ZrSnS4 (space group Imma) by MACE-MPA-0 (machine-learned potential) => shear modulus (Hill average) 22.74 GPa, Young's modulus (Hill average) 57.27 GPa, Poisson's ratio (Hill average) 0.259, longitudinal speed of sound in a polycrystal 4.258 km/s, transverse speed of sound in a polycrystal 2.428 km/s, elastic Debye temperature 277.5 K
HfScN₂ (space group P4/mmm, tetragonal), (110) face, d_slab = 6.7 Å by r²SCAN => mean distance to the nearest neighbour 2.207 Å, distance between the film's outermost nuclei 4.537 Å, shortest distance between two atoms 2.127 Å
Ge₄S₂SeTe (space group Cc, monoclinic), antimony-on-tellurium substitution, 1 out of 4 by rVV10 => substitution energy 0.96 eV
Cr₂₁VNb₂ (space group C2/m, monoclinic) by HSEsol => calculated band gap 0.00 eV
GaZn₃Ag₁₂ (space group P4/mmm, tetragonal), neutral vacancy on the silver sublattice (site 1 of 5), 32-atom supercell, referenced to the pure elements by PET-OMat-S (machine-learned potential) => formation energy 0.61 eV
ThCr2Si2-type Ru₂BaAs₂ by GGA-PBEsol => density of states within about 0.2 eV of the Fermi level 0.354 states/eV per atom
Cu₂MgSiS₂Se₂ (space group Fmm2, orthorhombic), (110) face, d_slab = 11.0 Å by GGA-PBEsol => ionization potential 5.44 eV
Al₈Pd₄FeMn (space group P2/m, monoclinic) by r2SCAN+SOC => density of states within about 0.4 eV of the Fermi level 0.354 states/eV per atom, largest spin moment on one atom 3.430 μB, largest orbital moment on one atom, in size 0.028 μB
SnHg₄Sr₆Ge₃ (space group C2, monoclinic) by GGA-PBEsol => volume 30.1 Å³ per atom
LaCoN3 (space group C2/m), (010) surface, 8.0 Å film by r²SCAN => surface energy 0.84 J/m²
Sn₂V (space group P6₂22, hexagonal), (0001) face, d_slab = 9.7 Å by GGA-PBEsol (remark: doubtful) => net magnetic moment 0.19 μB per atom
NaSO₂Br (space group P2₁/m, monoclinic), (010) face, d_slab = 8.2 Å by r²SCAN => surface energy 0.14 J/m²
C11b molybdenum digermanide, silver-on-germanium substitution, 1 out of 18 by r2SCAN+SOC => substitution energy 1.95 eV
VMoWSe₆, neutral vacancy on the selenium sublattice (next to 1 V and 2 W) in a sheet, 27-atom supercell, referenced to the pure elements by r²SCAN => formation energy 2.93 eV
ZrNbSi₂Bi₂ (space group P4mm, tetragonal) by DFT-LDA => calculated band gap 0.00 eV
Mo₂NbTa (space group P4/mmm, tetragonal) by HSE => density of states within about 0.4 eV of the Fermi level 0.610 states/eV per atom